First-principles data

HSE06+BSE run on Ca2Mg2N6NbTa in C2, superlattice with 1/1 periodicity finished: index of refraction at 589 nm (excitons included) = 2.854
HSE06+BSE run on HfO6SnZn2 in R3, superlattice with 1/1 periodicity finished: index of refraction at 589 nm (excitons included) = 2.101